Calculated properties

Calculations on the reaction C6H6N* + H2O → aniline + OH* at a full inhibitor layer of aniline (bound by aniline + OH* → C6H6N* + H2O; 4.5 per nm²) on amorphous Al2O3 with 7.2 OH per nm² (1.11 nm² cell) with ωB97M-V//r2SCAN+rVV10 (remark: r2SCAN+rVV10 missed its lab check on layers' densities and losses; a higher saddle may lie on the way; one patch of a glass that a learned potential made; the slab has a lower form) yield an activation barrier (from the adsorbed state) of 1.38 eV and a transition-state energy (relative to the separated reactants) of 0.48 eV.

Calculations on an O atom (bonded to 1 In and 2 Zn; 2.81 Å from the defect) at an O vacancy (charge 0; the missing O was bonded to 2 Ga and 1 Zn; nearest metals Ga at 1.7 Å, Ga at 1.8 Å, Zn at 1.9 Å, Zn at 2.9 Å and Zn at 3.6 Å) in amorphous InGaZnO4 of low density (5.24 g/cm³) with DFT (r2SCAN) (remark: such values missed their lab check; a learned potential made the glass) yield a quadrupole coupling C_Q of ¹⁷O of 4.92 MHz and a field-gradient asymmetry η of 0.32.

Calculations on a near-interface Si dangling bond with three O neighbours in SiO2/Si(001) (model 2) (2.6 Å into the amorphous SiO2 from interface 1, total charge 0, reaction: Si-H → bare Si + H on a nearby anion) with HSE06 + transition-state theory with a kT/h prefactor (remark: one path at one site in one model; the products have a lower arrangement; this method missed its lab check) yield a log10 of the zero-point-corrected reverse rate per second (at 125 °C) of 3.6 and a log10 of the zero-point-corrected reverse rate per second (at 400 °C) of 7.6.

With r2SCAN+rVV10//rev-vdW-DF2, we obtain for the surface reaction of acac ligands with adsorbed NH3 to adsorbed Hacac and NH2 on Mo(321) (Hacac: acetylacetone (enol), acac: acetylacetonate) (remark: the same calculation in rev-vdW-DF2 missed its lab check) an activation barrier from the separately adsorbed reactants of 0.88 eV.

Calculations on the reaction Pt(MeCp)(CH3)3(g) + SiH2Cl2(g) → PtSi(s) + cyclo[C(CH2)CHCHCHCH](g) + 3/2 C2H4(g) + 2 H2(g) + 2 HCl(g) with CCSD(T) with measured sublimation enthalpies and rev-vdW-DF2's formation energy of the solid yield a reaction enthalpy at 298 K of 1.08 eV.

With PBE0-D3(BJ)//ωB97X-D3(BJ), we obtain for the gas-phase dissociative ionization e⁻ + SO3 → SO2⁺ + O + 2 e⁻ (remark: not checked against measurements) a thermochemical threshold energy at 0 K of 15.77 eV.

With DLPNO-CCSD(T)/CBS//B3LYP-D4 plus ωB97M-V/SMD solvation, we obtain for the cleavage of the Si–O bond in the borosilicate glass model cluster SiF3-OB(OH)2 by aqueous HF (3 additional explicit water molecules, 1 M etchant, associative mechanism) (remark: this method missed its lab check; the change with temperature is unreliable) a log10 of the Eyring rate per bond in s⁻¹ (80 °C, 1 mol/L of etchant) of 5.7.

Calculations on OH⁻-mediated Si–Si scission of Si(GeH3)(SiH3)(OH)-SiH3 (a cluster representing SiGe) in aqueous medium (3 additional explicit water molecules, 1 M etchant, associative mechanism) with ωB97M-V/SMD//B3LYP-D4 (remark: this method missed its lab check) yield a Gibbs energy of the reactant complex relative to the separated reactants (25 °C) of -14.0 kJ/mol, a Gibbs energy of the first transition state relative to the separated reactants (Si-O forms, 25 °C) of 40.1 kJ/mol, a Gibbs energy of the first intermediate relative to the separated reactants (adduct, 25 °C) of 0.9 kJ/mol, a Gibbs energy of the second transition state relative to the separated reactants (Si-Si breaks, 25 °C) of 29.1 kJ/mol, a Gibbs energy of the second intermediate relative to the separated reactants (with the bond broken and a new group on the center, 25 °C) of 2.4 kJ/mol and a Gibbs energy of the third transition state relative to the separated reactants (H transfer, 25 °C) of 3.7 kJ/mol.

With r2SCAN+rVV10//rev-vdW-DF2, we obtain for SiF3CH3 adsorbed on Si-terminated t-MoSi2(112) (remark: the same calculation in rev-vdW-DF2 missed its lab check) an adsorption energy (negative if bound) of -0.34 eV and a formation energy (against CH4(g), SiH4(g), HF(g) and H2(g)) of -4.46 eV.

Calculations on the reaction of SiH2Cl2 with (CH3)3CNH2 to form SiH2ClNHC(CH3)3 and HCl in the gas phase with r2SCAN-D4//ωB97X-D3(BJ) yield a reaction enthalpy at 298 K of 25.4 kJ/mol.

Calculations on hydrolytic Si–O cleavage facilitated by aqueous H2PO4⁻ in a Si(OSiH3)2F-OSiH3 cluster representing SiO2 (3 additional explicit water molecules, 1 M etchant, associative mechanism) with LC-ωPBE-D3(BJ)/SMD//B3LYP-D4 (remark: this method missed its lab check) yield a Gibbs energy of the reactant complex relative to the separated reactants (25 °C) of 23.3 kJ/mol, a Gibbs energy of the first transition state relative to the separated reactants (Si-O forms, 25 °C) of 49.0 kJ/mol, a Gibbs energy of the first intermediate relative to the separated reactants (adduct, 25 °C) of 36.6 kJ/mol, a Gibbs energy of the second transition state relative to the separated reactants (H transfer, 25 °C) of 38.8 kJ/mol, a Gibbs energy of the second intermediate relative to the separated reactants (adduct, 25 °C) of 33.8 kJ/mol and a Gibbs energy of the third intermediate relative to the separated reactants (adduct, 25 °C) of 44.0 kJ/mol.

With HSE06-D3(BJ)//r2SCAN+rVV10, we obtain for the reaction Si-H* + BCl3 → Si-Cl* + BHCl2 on Si(110), with one H on each top Si atom (1.25 nm² cell) (remark: r2SCAN+rVV10 missed its lab check on barriers) an activation barrier (from the adsorbed state) of 0.97 eV and a transition-state energy (relative to the separated reactants) of 0.61 eV.

With LAK on r2SCAN geometries, we obtain for an O atom (bonded to 3 Ga; 2.38 Å from the defect) at an O vacancy (charge +2; the missing O was bonded to 3 Ga; nearest metals Ga at 2.2 Å, Ga at 2.2 Å, Ga at 2.8 Å, Ga at 3.3 Å and Zn at 3.4 Å) in a-GaZnO (Ga:Zn = 2:1) (remark: such values missed their lab check; a learned potential made the glass; includes a lasting rearrangement of the glass) a quadrupole coupling C_Q of ¹⁷O of 5.16 MHz.

With optB86b-vdW on r2SCAN geometries, we obtain for Zn diffusion via vacancies in cubic nickel monoaluminide (space group Pm-3m) (on the Al sublattice, in a pair with one Al vacancy) (remark: the same calculation in r2SCAN missed its lab check; an upper bound) an activation energy of diffusion at a fixed vacancy concentration of 1.80 eV.

Calculations on hexagonal YMgIn (space group P-62m) (r²SCAN geometry) with r2SCAN + Boltzmann transport with a constant relaxation time (remark: this method missed its lab check on Hall coefficients for a constant mean free path; the mean Hall coefficient's sign depends on the scattering that is assumed; so anisotropic that a polycrystal's value can lie far from the mean) yield an ordinary weak-field Hall coefficient at 295 K (negative if electron-like) (field along a) of -10.5 ×10⁻¹⁰ m³/C, an ordinary weak-field Hall coefficient at 295 K (negative if electron-like) (field along c) of 120 ×10⁻¹⁰ m³/C and an ordinary weak-field Hall coefficient at 295 K (negative if electron-like) (averaged over directions) of 32.9 ×10⁻¹⁰ m³/C.

With HISS, we obtain for a near-interface hydrogen interstitial in HfO2/SiO2/strained Si0.75Ge0.25(001) (lattice-matched in plane to Si) (1.6 Å into the amorphous SiO2 from interface 4, the lower (001) face of Si0.75Ge0.25 against SiO2, bonded to 1 O at charge +1, bonded to 1 Si at charge -1, Fermi level at the VBM of Si0.75Ge0.25, against H2 molecules) (remark: one site in one model; not checked against measurements) a formation energy (charge +1) of 0.78 eV.

Calculations on the reaction OH* + H2 → H* + H2O on OH-covered Cu2O(100) (5.6 bridging OH per nm²), a model for native Cu oxide (A = 1.43 nm², P = 10 Pa) with transition-state theory on HSE06-D3(BJ)//r2SCAN+rVV10 (remark: r2SCAN+rVV10 missed its lab check on barriers) yield a log10 of the net rate per site in s⁻¹, ignoring competing reactions (150 °C) of -8.8, a log10 of the net rate per site in s⁻¹, ignoring competing reactions (250 °C) of -6.5, a log10 of the net rate per site in s⁻¹, ignoring competing reactions (350 °C) of -5.0 and a log10 of the net rate per site in s⁻¹, ignoring competing reactions (450 °C) of -3.8.

Calculations on gaseous SbCl2(NMe2)⁺ (doublet, cation of: dichloro(dimethylamido)antimony) with ωB97X-D3(BJ) yield a Hirshfeld charge on the Sb atom of 0.66 e, a Hirshfeld charge on each Cl atom of -0.07 e, a Hirshfeld charge on the dimethylamido ligand of 0.48 e, a Hirshfeld spin population on the Sb atom of 0.01, a Hirshfeld spin population on each Cl atom of 0.02 and a Hirshfeld spin population on the dimethylamido ligand of 0.96.

Calculations on Li on Co's site in fluorite-type CoSi2 (space group Fm-3m) with RPBE (remark: not checked against measurements) yield a relaxation volume of 4.0 Å³, a slope of the formation energy with tensile biaxial strain in the (001) plane of -32 meV/% and a slope of the formation energy with tensile strain under uniaxial stress along [100] of -10 meV/%.

With B2GP-PLYP-D3(BJ)//ωB97X-D3(BJ), we obtain for gaseous Mo(CO)3(PH3) (name: tricarbonyl(phosphine)molybdenum) (remark: not checked against measurements) a vertical ionization energy of 7.98 eV, an adiabatic ionization energy of 7.71 eV, a vertical electron affinity of 1.09 eV, an adiabatic electron affinity of 1.26 eV and an anion vertical detachment energy of 1.33 eV.

Calculations on hexagonal GaN (P63mc) with Cd substituting for 6.25% of the Ga atoms (2.7×10²¹ cm⁻³) (non-SOC calculation, ordered array of neutral impurities, host at its undoped r2SCAN lattice constants) with TASK on r2SCAN geometries (remark: not checked against measurements; its carriers are neither clearly free nor bound; the valence band edge is ill-defined) yield a shift on doping of the lowest level into which the valence band edge splits (minority spin) of -0.182 eV, a spectral weight of the lowest level into which the valence band edge splits (minority spin) of 55 %, a shift on doping of the second-lowest level into which the valence band edge splits (minority spin) of 0.657 eV and a spectral weight of the second-lowest level into which the valence band edge splits (minority spin) of 38 %.

With DFT (r2SCAN), we obtain for lithium interstitial in amorphous Sc2O3 (charge +1, Fermi level at the gap centre, ⟨lowest-energy site⟩ averaged over the simulation cells) (remark: not checked against measurements; a learned potential made the glass) a solution energy (against bulk Li) of -1.97 eV and a solution energy (against a free Li atom) of -3.55 eV.

Calculations on Bi-doped 3C-SiC (F-43m, 7.6×10²⁰ cm⁻³, 1.56% of Si sites substituted) (non-SOC calculation, ordered array of neutral impurities, host at its undoped r2SCAN lattice constants) with HSE06 on r2SCAN geometries (remark: this method missed its lab check) yield a calculated change in the band gap on doping (between the host-like band edges) of -0.020 eV.

With r2SCAN+rVV10, we obtain for the etch step CF3I(g) → CF3 (on 1 O and 1 Zr) + I (on 2 Zr) (CF3I breaking its C-I bond) on bare monoclinic ZrO2(-111) slab (lateral cell size: 1.33 nm²) a I-C distance at the transition state (a bond that the reaction breaks) of 2.67 Å and a lower bound on the transition state's imaginary frequency of 295 cm-1.